Ni(CH₂CHCH₂)₂(ads) on Ni₂Al₃(101̄1) with Al termination by rev-vdW-DF2 (remark: some starts fell apart, so it may be short-lived) → vibrational zero-point energy change accompanying adsorption -0.04 eV, Bader charge on the adsorbate (net) -2.80 e, adsorption-induced work function change at a coverage of one adsorbate per 1.21 nm² -0.14 eV, highest harmonic wavenumber of the adsorbate 3125 cm^-1
Al(C2H5)2Cl adsorbed on Al/Cu-terminated θ-CuAl2(101) by rev-vdW-DF2 → vibrational zero-point energy change accompanying adsorption -0.01 eV, Bader charge on the adsorbate (net) -0.25 e, adsorption-induced work function change at a coverage of one adsorbate per 1.41 nm² -0.02 eV, highest harmonic wavenumber of the adsorbate 2973 cm^-1